DFT results

A surface Zr atom (bonded to 6 O, and to O of the adsorbate; 1.7 Å below the adsorbate-free surface's top heavy atom) beside reacted BuPO3H2 (split into C4H10O3P (on Zr) and H (on O)) on hydroxylated m-ZrO2(-111) slab with 4.5 bridge-bonded OH per nm² of surface (surface coverage 0.75 nm⁻²) was studied in PBEsol ΔSCF on r²SCAN+rVV10 geometries (remark: its lab check passed, but had no case like this; its calibration, in a metal, may not carry over; other products may be lower; less sure for a transition metal in a compound), where its Zr 3d5/2 core-electron binding energy (CEBE) from the adsorbate-free substrate's vacuum level on a scale anchored to one measured line equals 185.88 eV.